DFT results

crystal & symmetry & system & functional & result \\
\hline
HfZr₂N₄ & Cmcm, No. 63 & - & DFT (r2SCAN) & bulk modulus B_0 238 GPa \\
Ta₄GaB(102) surface & P4/nbm, No. 125 & - & DFT (r2SCAN) & surface energy 3.0 J/m² \\
BiSbTe₃(001) surface & P2/m, No. 10 & - & r2SCAN+rVV10 & surface energy 0.2 J/m² \\
K3Zn2F7 & I4/mmm & (001) surface & HSE06, as a correction to r2SCAN+rVV10 & HSE06 ionization potential 6.94 eV; HSE06 electron affinity of the most stable surface 0.26 eV \\
RuNbO₄(201) surface & C2/m, No. 12 & - & DFT (r2SCAN) & surface energy 0.9 J/m² \\
BeHgSi₂P₄(100) surface & I4̄, No. 82 & - & DFT (r2SCAN) & valence band maximum below the vacuum level 5.4 eV \\
Ca₃GeSi₂O₉ & P1̄, No. 2 & - & hybrid DFT (HSE06) & calculated direct gap E_g^dir 6.41 eV \\
Ir2Sn3 & P63/mmc & - & DFT (PBEsol) & formation energy -0.2 eV atom⁻¹ \\